hydroxylated α-cristobalite SiO₂(101) (single silanols, 4.9 OH/nm²), band of the bend of OH bonded to Si (one mode per cell) at the reacting site after the step O-HfCl3* + MeOH → O-HfCl2(OMe)* + HCl (earlier: HfCl4 binds at O-H and loses Cl as HCl), cell area 1.6 nm²
functional: r2SCAN+rVV10
remark: the product may have lower forms
portion of the band attributable to the stated motion: 67 %